The reaction MoO2Cl2 → MoO2Cl* + Cl* at a full inhibitor layer of hexafluoroacetylacetone (enol) (bound by Hhfac → C5HO2F6* + ½ H2; 2.6 per nm²), less one molecule per cell, on bare molybdenum(110) (1.54 nm² cell) was studied in r2SCAN+rVV10, where its Bader charge of the reacting Cl atom at the transition state equals -0.57 e.

The etch step *TaCl3 + *Cl → TaCl4(g) (the Ta is an adatom, and takes Cl from the terrace) on (110) surface of tantalum carrying 0.8 Cl per nm² on the terrace (1.23 nm² cell) was studied in r2SCAN+rVV10 (remark: its electronic state is in doubt), where its Bader charge of the reacting Cl atom at the transition state equals -0.73 e.